DFT results

Q: What does harmonic transition-state theory on RPBE//rev-vdW-DF2 give for the reaction Ru(dmbd)* → Ru(CH3C(CH)C(CH2)CH3)* + H* on Ru(10-15) (dmbd: 2,3-dimethylbutadiene)?
A: The decadic logarithm of the forward rate coefficient in s⁻¹ at 200 °C is 6.4, the decadic logarithm of the forward rate coefficient in s⁻¹ at 300 °C is 7.6, the decadic logarithm of the forward rate coefficient in s⁻¹ at 400 °C is 8.5 and the log10 of the backward rate constant in site⁻¹ s⁻¹ at 300 °C and unit coverages is 5.4.

Q: What does harmonic transition-state theory on optB88-vdW//rev-vdW-DF2 give for the reaction MoO(acac)* → MoO* + acac* on Mo(110) (acac: acetylacetonate) (remark: the same calculation in rev-vdW-DF2 missed its lab check on barriers; the barrier may be far too high, as the path may not begin at the reactant's lowest pose)?
A: The decadic logarithm of the forward rate coefficient in s⁻¹ at 200 °C is 3.1, the decadic logarithm of the forward rate coefficient in s⁻¹ at 300 °C is 4.8, the decadic logarithm of the forward rate coefficient in s⁻¹ at 400 °C is 6.0 and the log10 of the backward rate constant in site⁻¹ s⁻¹ at 300 °C and unit coverages is 8.9.